Computed values

HSE06 run on Be2ClF7 (#9) finished: calculated least direct gap = 5.84 eV
strained cells' levels (r2SCAN, without spin-orbit coupling) run on silver indium gallium telluride Ag2InGaTe4 (#82), temperature: 900, bands: hse06, carriers: holes, doping: 19 finished: holes' deformation potential = 2.7 eV
RPBE against the same mixture relaxed again run on LaNiC (P42/mmc), compare: mixture finished: energy in RPBE above the mixture of its competing phases = -2 meV per atom
HSE06 run on tetragonal SiS2 (I-42d) finished: calculated least direct gap = 4.42 eV, density = 2.26 g/cm³, energy above competing phases = 55 meV/atom; vs experiment: SiS2 (Ibam): density 2020 kg/m³ (298 K)
r²SCAN run on lead iron osmium oxide Pb2FeOsO6 (#146), (01-15) face finished: surface energy = 0.9 J/m2
r²SCAN run on TmCr6GaGe5 (Pm) finished: density = 7.45 g/cm³, energy above competing phases = 34 meV/atom, states at Fermi level = 0.28 per eV per atom
r2SCAN+rVV10 run on hexagonal antiperovskite Ba3SbN finished: density = 5.59 g/cm³, energy above competing phases = -138 meV/atom, cohesive energy = 3.99 eV/atom
PBEsol run on Hf3ZrB4N (#47) finished: shear modulus = 183 GPa, Young's modulus = 438 GPa
r2SCAN+rVV10 run on potassium indium bismuth arsenide K2In2BiAs (#129) finished: width of the hyperbolic range of photon energy = 0.51 eV, chroma C* = 6, lightness L* = 72, redness a* = -1, yellowness b* = 5, least plasma energy over polarisations = 0.60 eV
phonons alone in r2SCAN, at 300 K run on SmPd4Ag5 intermetallic (#123) finished: mean free path of electrons at 300 K in r2SCAN = 27.7 nm
HSE06 run on HgGaAlGeAs4 (#82) finished: calculated least direct gap = 0.89 eV
Boltzmann equation in r2SCAN+rVV10 run on potassium thallium telluride KTlTe (#62), temperature: 300 finished: mean width of the phonons, as a share of their frequency, at 300 K by the Boltzmann equation in r2SCAN = 6.91 %
r²SCAN run on titanium molybdenum boride TiMoB4 (#191) finished: density = 6.03 g/cm³, energy above competing phases = 71 meV/atom, cohesive energy = 6.56 eV/atom, states at Fermi level = 0.36 per eV per atom
Boltzmann equation in r2SCAN+rVV10 run on magnesium tin nitride MgSnN2 (#26) finished: share of the lattice thermal conductivity that is tunnelling between modes at 300 K by the Boltzmann equation in r2SCAN = 0.10 %, ratio of the best direction's lattice thermal conductivity to the worst's at 300 K by the Boltzmann equation in r2SCAN = 1.77, lattice thermal conductivity in its worst direction at 300 K by the Boltzmann equation in r2SCAN = 49.43 W/(m K), mean width of the phonons, as a share of their frequency, at 300 K by the Boltzmann equation in r2SCAN = 0.33 %, mean lattice thermal conductivity in r2SCAN with dispersion forces at 300 K = 64.2 W/(m K)
r²SCAN run on yttrium zinc aluminum silicide Y3Zn2Al2Si4 (#194) finished: bulk modulus = 89 GPa
time-dependent r2SCAN run on tungsten iridium boride W2IrB6 (#63) finished: main peak of electron energy loss by TDDFT = 26.4 eV
r2SCAN+rVV10 run on CuFe2O4H (#166) finished: largest atomic moment = 3.88 μB, magnetisation = 0.00 T, lead of parallel spins over the best other order = -43 meV per magnetic atom
r2SCANh run on SrCaAuBi (P4/nmm) finished: volume = 29 Å³/atom
linear response in r2SCAN run on La2Cu2In intermetallic (#127) finished: electron-phonon coupling λ = 0.70
r2SCAN+rVV10 run on SrSc2Se4 (P2/m) finished: lattice thermal conductivity in its best direction at 300 K by the Boltzmann equation in r2SCAN = 5.65 W/(m K)
r²SCAN run on Ru3V2O10 (P42/mnm) finished: density = 6.17 g/cm³, energy above competing phases = 1 meV/atom, cohesive energy = 5.55 eV/atom, states at Fermi level = 0.27 per eV per atom
r2SCAN+rVV10 run on KPS2 (#9) finished: shear modulus = 10 GPa, Young's modulus = 26 GPa
r2SCAN+rVV10 run on Bi14O14(TeO3)4TeSe2 (#42) finished: net magnetic moment = 0.0 μB/atom
r2SCAN+rVV10 run on HfOS (P4/nmm) finished: volume = 13 Å³/atom